We ran DD-PBE0 on HSE06 geometries on O on N's site next to Ti on Al's site in wurtzite AlN (P63mc) (charge -1, spin 3/2, about C1 symmetry, nucleus: Al with 4 N at 1.85 to 1.90 Å, 5.23 Å from the atom with the most spin) and found that its ²⁷Al CQ is 2.51 MHz and its Voronoi spin population of the atom is 0.015 electrons. When the Si–Mg complex (Si_Al–Mg_Al) in θ-Al₂O₃ (charge -1, spin 1/2, on the Al site with 4 O at a mean 1.77 Å and the Al site with 6 O at a mean 1.93 Å, about C1 symmetry, nucleus: Al with 4 O at 1.77 to 1.82 Å, 2.56 Å from the atom with the most spin) is calculated with r²SCAN on HSE06 geometries (remark: this charge is never the stable one), the ²⁷Al CQ is 5.21 MHz and the Voronoi spin population of the atom is 0.157 electrons.